Simulation summary

Q: What does HSE06 ΔSCF on r2SCAN+rVV10 geometries give for a surface O atom (bonded to 2 Zn, and to Zn of the adsorbate; 0.3 Å above the adsorbate-free surface's top heavy atom) beside the adsorbed product of the step O-ZnEt* + OH → O-Zn(OH)* + Et (earlier: ZnEt2 binds at O-H and loses Et as C2H6) on hydroxylated (0001) surface of wurtzite ZnO with 5.6 bridging OH groups per nm² (areal coverage of 0.92 per square nanometer) (remark: its lab check passed, but had no case like this; the slab has an unscreened polarization field; the slab's own field lowers the top's lines by roughly 0.2 eV against the substrate's; the product may have lower forms)?
A: The O 1s binding energy (referenced to the vacuum level of the adsorbate-free surface, calibrated to one measured line) is 532.18 eV and the ΔBE(O 1s) vs. the substrate peak is -0.94 eV.

Task: estimate the DD-PBE0 on HSE06 geometries result for substitutional Sn paired with substitutional Mg in cubic diamond (carbon) (charge +2, spin 1, about C3v symmetry, nucleus: Sn with 6 C at 2.01 to 2.29 Å and 1 Mg at 2.25 Å, part of the defect, 2.01 Å from the atom with the most spin) (remark: probably depends on the cell's size; the isotropic part lacks core polarization).
Answer: isotropic component of the tin-119 hyperfine tensor 743 MHz and ¹¹⁹Sn dipolar hyperfine coupling T (A∥ = a_iso + 2T) 18.0 MHz